DFT results

Cs₂ZnF₅ [#123], under biaxial strain of +2% in the (001) plane
functional: MS-PBEl
mean atomic volume: 23.8 Å3/atom